Simulation summary

Fe incorporated on the Mn sublattice in MnFrF3 [#221] (1/6 substitution) was studied in RS-DDH, where its calculated largest E_g near the Fermi energy equals 5.594 eV, its calculated gap between the highest occupied and lowest unoccupied levels equals 5.594 eV, its total spin moment m_s of the cell equals 1 μB and its largest atomic spin magnetic moment equals 4.515 μB.
Within rVV10, a sheet of Ge2STe [Pmc21] (2 layers) is found to have an energy of cleavage of 0.51 J m⁻².